Calculated properties

AgCuMgSiTe4 [Pc] / r2SCAN+rVV10 / formation energy -0.30 eV per atom
calcium ruthenium oxide (Ca3RuO) [Pm-3m] / r2SCAN meta-GGA / formation energy -1.02 eV per atom
silver molybdenum oxide (Ag12Mo4O17) [P-4] / r2SCAN+U / volume 15.3 Å³ per atom
Bi3Sb3F22 [P1] / HSE06 hybrid DFT / theoretical least direct gap 5.49 eV / density 4.71 g/cm³
ScIrZn intermetallic [Cmcm], neutral zinc vacancy / r2SCAN meta-GGA / change of the net moment by a vacancy 0.00 μB
ErCu2Al3 [P6/mmm] / r2SCAN meta-GGA / bulk modulus 111 GPa
zinc nickel oxide (Zn2Ni11O13) [Immm], (011) facet / r2SCAN+U / ionization energy 4.62 eV
palladium difluoride [I4/m] / HSE06 hybrid DFT / theoretical band gap 3.48 eV
(101) yttrium oxytungstate surface [P2_12_12_1] / r2SCAN meta-GGA / surface energy 1.14 J/m²
Zn4Sb2Te3 [P-4m2], interstitial hydrogen / r2SCAN+rVV10, against HSE06's band edges / defect's donor level, below the conduction-band bottom 1.30 eV / defect's acceptor level, above the valence-band top 0.22 eV / defect's deepest level, from the nearer band edge 0.22 eV / formation energy of interstitial H⁺ at the valence-band top 1.30 eV
neodymium iridate [Imm2] / r2SCAN meta-GGA / bulk modulus 183 GPa
calcium yttrium nickel silicide (CaYNi4Si4) [P4mm] / r2SCAN meta-GGA / shear modulus 68 GPa / Young's modulus 175 GPa
CuTa16Mo7O48 [P1] / r2SCAN+U / density 8.51 g/cm³ / energy above competing phases 136 meV/atom
AuIn3As2Te2 [P-4m2], face: (0 0 1) / r2SCAN+rVV10 / share of the equilibrium shape on {001} 62 %
sodium niobium telluride (NaNbTe2) [P2_1/m] / r2SCAN+rVV10 / magnetic moment 0.00 μB per atom
yttrium zinc fluoride (YZnF5) [C2/c] / r2SCAN meta-GGA / volume 14.5 Å³ per atom
CaCo7F16 [I422] / r2SCAN+U / formation energy -2.55 eV per atom
Sr3Sn2Se2S3 [R-3m] / r2SCAN meta-GGA / formation energy -1.57 eV per atom
ZrTaSi2PS [P4/nmm] / r2SCAN meta-GGA / magnetic moment 0.00 μB per atom
manganese vanadium oxide (Mn3V3O8) [P1] / r2SCAN meta-GGA / density 4.83 g/cm³ / energy above competing phases 31 meV/atom / cohesive energy 5.66 eV/atom
La2Rh intermetallic [Pnnm] / r2SCAN meta-GGA / magnetic moment 0.00 μB per atom
titanium vanadium arsenide (Ti3V2As3) [P6_3/mcm] / r2SCAN+rVV10 / shear modulus 33 GPa / Young's modulus 92 GPa
rubidium auride [P6_3/mmc] / r2SCAN meta-GGA / density 4.45 g/cm³ / energy above competing phases 156 meV/atom / cohesive energy 2.26 eV/atom; vs measured: RbAu (CsCl type, Pm-3m): density 6.78 g/cm³
CoNi9 intermetallic [Cmcm], (010) facet / r2SCAN meta-GGA / adsorption energy of OH by r2SCAN -0.72 eV